Simulation summary

Within HSE06 on r²SCAN geometries, an O atom (bonded to 3 Ga; 3.54 Å from the defect) at an O vacancy (charge +2; the missing O was bonded to 3 Ga; nearest metals Ga at 1.9 Å, Ga at 2.1 Å, Ga at 2.4 Å, Ga at 3.1 Å and In at 3.3 Å) in a-InGaO (In:Ga = 1:2) (remark: such values missed their lab check; a learned potential made the glass) is found to have an oxygen-17 quadrupolar coupling C_Q of 4.34 MHz.
An O atom (bonded to 3 Ga; 3.57 Å from the defect) at an O vacancy holding one H (charge +1; as H on metal; the missing O was bonded to 2 In and 2 Ga; nearest metals Ga at 1.9 Å, Ga at 2.4 Å, In at 2.4 Å, In at 2.8 Å and In at 3.4 Å) in amorphous In-Ga-Zn oxide (In:Ga:Zn = 2:3:1) was studied in HSE06 on r²SCAN geometries (remark: such values missed their lab check; a learned potential made the glass), where its oxygen-17 quadrupolar coupling C_Q equals 4.75 MHz.
Within r2SCAN, an O atom (bonded to 4 In; 3.35 Å from the defect) at interstitial H (charge -1; as a hydroxyl; nearest metals Zn at 2.6 Å, In at 2.9 Å, In at 2.9 Å, Ga at 3.0 Å and In at 3.1 Å) in a-In–Ga–Zn–O with cation ratio In:Ga:Zn = 3:1:1 (remark: such values missed their lab check; a learned potential made the glass; it may ionize in a larger cell; metals trap two of the electrons, and in HSE06 such forms are almost never as stable as charge +1) is found to have an oxygen-17 quadrupolar coupling C_Q of 2.14 MHz and an asymmetry ηQ of the quadrupole coupling tensor of 0.86.
An O atom (bonded to 1 Ga and 3 Zn; 3.99 Å from the defect) (the higher in coupling of 2 such) at an O vacancy (charge +2; the missing O was bonded to 2 Ga and 1 Zn; nearest metals Zn at 2.8 Å, Ga at 2.9 Å, Ga at 3.0 Å, Zn at 3.0 Å and Ga at 3.3 Å) in a-GaZnO (Ga:Zn = 1:2) was studied in r2SCAN (remark: such values missed their lab check; a learned potential made the glass; includes a lasting rearrangement of the glass), where its oxygen-17 quadrupolar coupling C_Q equals 3.02 MHz and its asymmetry ηQ of the quadrupole coupling tensor equals 0.34.